alpha-quartz SiO$_2$ in P3$_2$21, $\mathrm{C_{O}}$-$\mathrm{Li_{i}}$ complex, overall spin moment 1 μB when the defect charge is +2, 2 μB when it is +1, metastable arrangement when it is +1 / HISS + one-dimensional multiphonon theory with HSE06 coupling (remark: one charge is never the lowest (negative U); the pair isn't bound at some charges; one vibration describes it poorly; from an extrapolated curve; near or past the s-wave limit, so it only shows fast capture; such values missed their lab check badly, and real capture can be far faster) / electron trapping cross-section at 300 K, direct multiphonon mechanism, trap charge +2 before capture 1.8e-13 cm²
polar orthorhombic (Pca21) Hf$_{0.5}$Zr$_{0.5}$O$_2$ with Ba on 3.12% of the cation sites and compensating vacancies on 1.56% of the O sites, (001) film, 0% biaxial strain, Zr$_{16}$Hf$_{15}$BaO$_{63}$ SQS cell, homogeneous polarization switching via the tetragonal phase / r²SCAN+rVV10 (remark: this method missed its lab check; the tetragonal structure is no minimum here, so the path may pass by others; real films switch at far lower fields) / ideal coercive field from the steepest point of the switching energy profile, forward 12.6 MV/cm / intrinsic coercive field from max. dE/dP along the path, backward switching 5.5 MV/cm
hydroxylated m-HfO$_2$($\bar{1}$11) with 2.3 terminal OH, 2.3 bridging OH and 2.3 H$_2$O per nm², O atom (in C5HF6O2; bonded to C; accepting 2 H bonds from O) of reacted hexafluoroacetylacetone (enol) (split into C5HF6O2 (on Hf) and H (on O)), adsorbed at a surface density of 0.76 × 10¹⁴ per cm² / PBEsol ΔSCF on r²SCAN+rVV10 geometries (remark: its lab check passed, but had no case like this; other products may be lower) / O 1s binding energy (referenced to the vacuum level of the adsorbate-free surface, calibrated to one measured line) 536.85 eV / XPS chemical shift of O 1s from the substrate component 1.96 eV
fluorinated monoclinic ZrO2(-111), with 18.0 F per nm², ligand transfer F* + BCl3 → Cl* + BFCl2, which hands Cl to a top Zr atom (originally bonded to 5 F and 3 O; already with 1 Cl in place of as many F), 1.33 nm² cell / HSE06-D3(BJ)//r²SCAN+rVV10 (remark: not checked against measurements; the starting surface has a lower form; the surface is metastable, as it has a lower form) / ΔE$_{ads}$ before reaction (negative if bound) -0.52 eV / energy of the separated products relative to the separated reactants, in the most stable surface configuration found -0.23 eV
3C-SiC in F-43m, Mg on Si's site, 3C polytype, charge -1, spin 1/2, about C3v symmetry, nucleus: Si with 4 C at 1.88 to 1.89 Å, 4.59 Å from the atom with the most spin, mean of 3 alike / DD-PBE0 on HSE06 geometries / Voronoi spin population of the atom 0.006 electrons
RhH(CO)$_4$ adsorbed on Rh(111) with a precoverage of 6.0 NH nm⁻², surface cell area 1.01 nm² / RPBE//rev-vdW-DF2 (remark: the same calculation in rev-vdW-DF2 missed its lab check on clean surfaces; a bond is so stretched that an adsorbate may be little more than its pieces; the layer rearranges into a higher form than its reference, and a lower one may exist; an adsorbed state may be short-lived; it may split as it lands) / E$_{ads}$ (negative if bound) -0.86 eV / adsorption energy difference from the bare surface (positive if weaker) 1.14 eV
amorphous Al2O3 between Mo(110) electrodes with 6.2 more O per nm², O atom (bonded to 2 Al at 1.81 to 1.84 Å and 1 Mo at 2.16 Å; 2.7 Å from the defect's centre; 1.9 Å into the amorphous Al2O3 from the electrode's outer plane) at interstitial O (1.1 Å outside the electrode's outer plane) in a stack / PBEsol ΔSCF on r²SCAN geometries (remark: atoms' shifts narrowly missed their lab check; one small model of the interface; the stack has a lower, rebuilt form) / O 1s core-level shift relative to the same atom in the defect-free structure -0.31 eV / O 1s ΔBE, initial-state part (with defect minus without, same atom) -0.48 eV / final-state (screening) contribution to the O 1s binding energy shift relative to the same atom in the defect-free structure 0.17 eV
clean Mo(110) surface, surface Mo atom (bonded to 10 Mo, and to O of the adsorbate; 0.1 Å above the adsorbate-free surface's top heavy atom; one of 3 alike) beside intact adsorbed Si(nPr)(OMe)3, adsorbed at a surface density of 0.65 × 10¹⁴ per cm² / r²SCAN+rVV10 (remark: at best metastable, as a reacted form is lower) / Mo-Mo bond length (min) 2.71 Å / Mo-Mo bond length (max) 3.16 Å / Mo(surface)-O(adsorbate) bond distance 2.34 Å
initially bare α-Al2O3(1-102), after adsorbing 6.6 HF per nm², reaction HF(g) → HF(surface, split or whole), 1.22 nm² cell / (RPA+rSE)@PBEsol//r²SCAN+rVV10 (remark: not checked against measurements) / cumulative average reaction energy up to this coverage, starting from zero -2.17 eV
amorphous InGaZnO_x (In/Ga/Zn molar ratio 2/3/1), Ga atom (bonded to 4 O; 3.93 Å from the defect) at an O vacancy (charge 0; the missing O was bonded to 2 Ga and 1 Zn; nearest metals Ga at 0.9 Å, Ga at 2.0 Å, Zn at 2.2 Å, Zn at 2.9 Å and Ga at 3.2 Å) / HSE06 on r²SCAN geometries (remark: such values missed their lab check; a learned potential made the glass; includes a lasting rearrangement of the glass) / ⁷¹Ga NMR quadrupolar coupling parameter C_Q 13.7 MHz
reaction Ir(EtCp)(CO)2* → Ir(cyclo[C(CHCH3)CHCHCHCH])(CO)2* + H* on Ir(111) precovered with 7.4 O per nm², surface cell area 1.61 nm² / RPBE//rev-vdW-DF2 (remark: the reactant is unbound in this method, so this means little) / activation barrier relative to the adsorbed reactant 1.30 eV
gas-phase ligand exchange Ir(Me-amd)(CO)2 + SiH2Cl2 → IrCl(CO)2 + SiH2ClN(C(CH3)(NCH3))(CH3), Me-amd: N,N'-dimethylacetamidinate / ωB97X-D3(BJ) / entropy of reaction at 298 K and 1 bar 12.9 J/(mol K) / ZPE correction to ΔH$_{rxn}$ 1.0 kJ/mol